Simulation summary

Within r²SCAN, NpPuO5 (C2/c) is found to have an electron mass (along c) of 3.2 m_e, an electron mass (along b) of 10 m_e and an electron mass (normal to the bc plane) of 28 m_e. molysite (FeCl3) was studied in r²SCAN+U+rVV10, where its electron mass (in the ab plane) equals 7.9 m_e. C17H15NO4S (P-1) was studied in r²SCAN+rVV10, where its electron mass (at 4° from b) equals 4.7 m_e and its electron mass (at 4° from the normal to the bc plane) equals 13 m_e. Within r²SCAN+U, Sr2CrTaO6 (I4/m) is found to have an electron mass (in the ab plane) of 0.46 m_e. Within r²SCAN+rVV10, TaBr2F2 (Immm) is found to have an electron mass (along c) of 2.7 m_e, an electron mass (along b) of 4.6 m_e and an electron mass (along a) of 6.6 m_e. SrAgW2O8 (P-1) was studied in r²SCAN, where its electron mass (at 4° from b) equals 1.4 m_e, its electron mass (at 19° from the normal to the bc plane) equals 11 m_e and its electron mass (at 12° from the normal to the ab plane) equals 32 m_e. Within r²SCAN, BiGaO3 (Pnma) is found to have an electron mass (along b) of 0.61 m_e, an electron mass (along c) of 0.97 m_e and an electron mass (along a) of 1.0 m_e. Within r²SCAN+rVV10, Rb3K3Te2S4 (P-62m) is found to have an electron mass (along c) of 0.072 m_e. Sr2CmNbO6 (P21/c) was studied in r²SCAN, where its electron mass (along b) equals 0.91 m_e, its electron mass (at 12° from a) equals 1.2 m_e and its electron mass (at 12° from the normal to the ab plane) equals 1.5 m_e. C30H41KO6Si (R3m) was studied in r²SCAN+rVV10, where its electron mass (in the ab plane) equals 34 m_e. Within r²SCAN+rVV10, C3H3InO6 (P63) is found to have an electron mass (in the ab plane) of 18 m_e and an electron mass (along c) of 31 m_e. Within r²SCAN+rVV10, Sr17Ta10S42 (P1) is found to have an electron mass (at 5° from [111]) of 5.6 m_e and an electron mass (at 10° from [01−1]) of 23 m_e. C6H12CaO14P2 (P-1) was studied in r²SCAN+rVV10, where its electron mass (at 17° from [1−10]) equals 1.5 m_e and its electron mass (at 15° from [110]) equals 6.3 m_e. Within r²SCAN+U+rVV10, MnGe2F6 (C2/c) is found to have an electron mass (at 10° from a) of 0.60 m_e, an electron mass (at 10° from the normal to the ab plane) of 1.6 m_e and an electron mass (along b) of 4.4 m_e. Within r²SCAN+rVV10, CsAgCl4 (C2/c) is found to have an electron mass (at 11° from the normal to the bc plane) of 1.2 m_e, an electron mass (at 11° from c) of 4.5 m_e and an electron mass (along b) of 7.5 m_e. Within r²SCAN+rVV10, IrAt3 (C2/m) is found to have an electron mass (at 15° from [101]) of 0.37 m_e, an electron mass (at 14° from [10−1]) of 1.0 m_e and an electron mass (along b) of 1.2 m_e. Cs2OsO4 (Cmcm) was studied in r²SCAN+rVV10, where its electron mass (along a) equals 5.7 m_e, its electron mass (along c) equals 16 m_e and its electron mass (along b) equals 38 m_e. Li2UGeTe4 (P2/m) was studied in r²SCAN+rVV10, where its electron mass (along [10−1]) equals 2.5 m_e, its electron mass (along b) equals 3.6 m_e and its electron mass (along [101]) equals 30 m_e. Within r²SCAN+rVV10, Tl2CeNdS4 (P2/m) is found to have an electron mass (at 13° from [10−1]) of 3.3 m_e, an electron mass (along b) of 4.5 m_e and an electron mass (at 8° from [101]) of 6.2 m_e. BaMgF4 (Cmcm) was studied in r²SCAN, where its electron mass (along b) equals 0.48 m_e, its electron mass (along a) equals 0.54 m_e and its electron mass (along c) equals 0.55 m_e. Within r²SCAN+rVV10, Cs2Np2VSe6 (C2/m) is found to have an electron mass (along b) of 6.5 m_e and an electron mass (along a) of 7.0 m_e. Within r²SCAN+rVV10, Au2SCl2 (P-1) is found to have an electron mass (at 18° from [1−11]) of 0.32 m_e, an electron mass (at 2° from [1−1−1]) of 1.1 m_e and an electron mass (at 31° from [110]) of 1.5 m_e. CaLa2FeO6 (P-1) was studied in r²SCAN+U, where its electron mass (at 2° from [1−11]) equals 1.6 m_e, its electron mass (along [11−1]) equals 2.1 m_e and its electron mass (at 3° from [1−1−1]) equals 10 m_e. Ba2RhOF6 (Cc) was studied in r²SCAN, where its electron mass (along c) equals 0.45 m_e. CaTiWO6 (P-31c) was studied in r²SCAN, where its electron mass (in the ab plane) equals 9.5 m_e and its electron mass (along c) equals 36 m_e. Within r²SCAN, SrCuAlS3 (P2_1/m) is found to have an electron mass (along b) of 0.27 m_e, an electron mass (along [101]) of 0.84 m_e and an electron mass (at 6° from [10−1]) of 1.9 m_e. Within r²SCAN, FeGa2Se3S (P1) is found to have an electron mass (at 18° from [10−1]) of 1.4 m_e, an electron mass (at 7° from a) of 2.9 m_e and an electron mass (at 3° from the normal to the ac plane) of 18 m_e. C14H12Br2N2Pb (C2/c) was studied in r²SCAN+rVV10, where its electron mass (along c) equals 8.3 m_e. CaTeO4 (Pbcn) was studied in r²SCAN, where its electron mass (along c) equals 0.51 m_e, its electron mass (along b) equals 0.53 m_e and its electron mass (along a) equals 0.77 m_e. FrCuFeF6 (P1) was studied in r²SCAN+U, where its electron mass (at 9° from [110]) equals 38 m_e and its electron mass (at 10° from [1−10]) equals 41 m_e. Within r²SCAN+rVV10, C6H6ClO2PSn (P-1) is found to have an electron mass (at 24° from [011]) of 1.6 m_e, an electron mass (at 17° from the normal to the bc plane) of 3.0 m_e and an electron mass (at 13° from [11−1]) of 5.1 m_e. Within r²SCAN+rVV10, Ca3BiP (C2/m) is found to have an electron mass (along c) of 0.67 m_e, an electron mass (along b) of 0.74 m_e and an electron mass (normal to the bc plane) of 5.3 m_e.